First-principles data

compound & space group & system & method & remark & result \\
\hline
ordered HgS₀.₅Te₀.₅ & P3m1 & - & DFT (PBEsol) & - & density 7.770 g/cm^3; lattice constant a 4.382 Å; lattice parameter c 7.209 Å; ⟨dNN⟩ (Hg site, 4-fold coordination) 2.695 Å \\
BiIn & P4/nmm & - & PBE+D3(BJ) & doubtful & ħω_p,c 3.303 eV; ρ0λ along c 39.08 10⁻¹⁶ Ω m² \\
Al₄Eu & I4/mmm & - & rev-vdW-DF2+U & - & volume 21.4 Å³ per atom \\
ZrS₂ & P3̄m1 & under biaxial strain of -2.25% in the (0001) plane, other dimensions fixed & DFT-LDA & doubtful: it includes the strain energy of another functional's geometry & strain energy Es 0.109 meV per atom \\
LaAs3O8 & Cm & - & TPSS & doubtful & orientationally averaged effective hole mass (harmonic average) 3.492 m_e \\
scheelite HfGeO₄ & - & +0.75% strain applied along the [110] axis & DFT (PBEsol) & - & calculated lowest direct band-gap energy E_dir 3.948 eV \\
GaSbSTe2 & - & sheet & HSE03 & - & calculated band gap 0.65 eV \\
cubic perovskite NiKF₃ & Pm3̄m & (001)-plane biaxial strain: +1.5% & r2SCAN meta-GGA & - & net magnetization 0.00 Bohr magnetons per atom \\